First-principles data

ordered Cd₀.₅Zn₀.₅O in P3m1, +1.5% (0001) biaxial strain
functional: PBEsol
lattice strain perpendicular to the (0001) planes: -1.555 %

Li₂TaNbS₆ in R3, -2% (0001) biaxial strain
functional: PBE
lattice strain perpendicular to the (0001) planes: 1.496 %

W₂Mo₅N₇ in P-6m2, -0.75% (0001) biaxial strain
functional: PBE
lattice strain perpendicular to the (0001) planes: 0.506 %

Pb₃HfZr₂O₉ in P3m1, -1.5% (0001) biaxial strain
functional: PBEsol
lattice strain perpendicular to the (0001) planes: 1.406 %

Sc₂Ge₂Te₅ in P-3m1, -3% (0001) biaxial strain
functional: rVV10
lattice strain perpendicular to the (0001) planes: 2.226 %

NaLiTe2 in P63/mmc, -1.5% biaxial strain in the (0001) plane
functional: PBEsol
lattice strain perpendicular to the (0001) planes: 0.383 %

ordered MoS₀.₇₅Se₁.₂₅ in P3m1, +0.8% (0001) biaxial strain
functional: PBE+D3(BJ)
lattice strain perpendicular to the (0001) planes: -0.308 %

W₂Mo₂S₇Te in P3m1, +1.5% (0001) biaxial strain
functional: PBE+D3(BJ)
lattice strain perpendicular to the (0001) planes: -0.491 %

hexagonal cesium magnesium trichloride in P6₃/mmc, -3.6% (0001) biaxial strain
functional: PBE
lattice strain perpendicular to the (0001) planes: 0.635 %

MgZnGaAl3O8 in R3m, +1.6% biaxial strain in the (0001) plane
functional: PBEsol
lattice strain perpendicular to the (0001) planes: -0.891 %

WSnS3Se in P3m1, -2% biaxial strain in the (0001) plane
functional: PBE+D3(BJ)
lattice strain perpendicular to the (0001) planes: 2.054 %

Si6GeC5 in P31m, +2% biaxial strain in the (0001) plane
functional: PBE
lattice strain perpendicular to the (0001) planes: -0.399 %

Ru₅Pt₃ in P-6m2, +2.4% (0001) biaxial strain
functional: r²SCAN
lattice strain perpendicular to the (0001) planes: -1.958 %

InGaO₃ in R-3, +1% (0001) biaxial strain
functional: r²SCAN
lattice strain perpendicular to the (0001) planes: -0.854 %

Bi₂Te₂Se in R-3m, -4.5% (0001) biaxial strain
functional: PBE+D3(BJ)
lattice strain perpendicular to the (0001) planes: 4.981 %

AlBN₂ in P3m1, -2% (0001) biaxial strain
functional: PBEsol
lattice strain perpendicular to the (0001) planes: 0.704 %

ZrTa₄C₅ in R-3m, -3% (0001) biaxial strain
functional: PBE
lattice strain perpendicular to the (0001) planes: 2.146 %

4H-tin(IV) sulfide, +0.8% (0001) biaxial strain
functional: PBE+D3(BJ)
lattice strain perpendicular to the (0001) planes: -0.657 %

GeBiSbS₄ in R3m, +2% (0001) biaxial strain
functional: rev-vdW-DF2
lattice strain perpendicular to the (0001) planes: -2.190 %

Ga₃AlPAs₃ in R3m, +1% (0001) biaxial strain
functional: PBEsol
lattice strain perpendicular to the (0001) planes: -0.469 %

NbTiSe₃Te in P3m1, -0.75% (0001) biaxial strain
functional: r2SCAN+rVV10
lattice strain perpendicular to the (0001) planes: 0.364 %

WMoS3Se in P3m1, -3% biaxial strain in the (0001) plane
functional: PBE+D3(BJ)
lattice strain perpendicular to the (0001) planes: 1.071 %

In₂Ga₂AlP₅ in R3m, -3.6% (0001) biaxial strain
functional: r²SCAN
lattice strain perpendicular to the (0001) planes: 1.885 %

Sb₂SeTe₂ in R3m, -0.8% (0001) biaxial strain
functional: PBE+D3(BJ)
lattice strain perpendicular to the (0001) planes: 0.934 %

PbGa₄Te₇ in P-3m1, -4.5% (0001) biaxial strain
functional: PBE+D3(BJ)
lattice strain perpendicular to the (0001) planes: 7.128 %

berlinite-type gallium orthophosphate, -1.5% (0001) biaxial strain
functional: PBE
lattice strain perpendicular to the (0001) planes: 0.753 %

InGaZnO4 in R3m, +1.6% biaxial strain in the (0001) plane
functional: PBE
lattice strain perpendicular to the (0001) planes: -1.521 %

Ba₃Sr₃Mn₂N₆ in P-6, +4.5% (0001) biaxial strain
functional: PBEsol
lattice strain perpendicular to the (0001) planes: -2.962 %

InSc3O6 in R3, +2% biaxial strain in the (0001) plane
functional: PBE
lattice strain perpendicular to the (0001) planes: -1.765 %

AsMn₂SbO₆ in R3m, +3% (0001) biaxial strain
functional: PBE
lattice strain perpendicular to the (0001) planes: -2.102 %

BiNiO3 in R3c, +1.6% biaxial strain in the (0001) plane
functional: PBEsol
lattice strain perpendicular to the (0001) planes: -1.715 %

ordered CdS₀.₅Se₀.₅ in P-6m2, +1.2% (0001) biaxial strain
functional: r²SCAN
lattice strain perpendicular to the (0001) planes: -0.919 %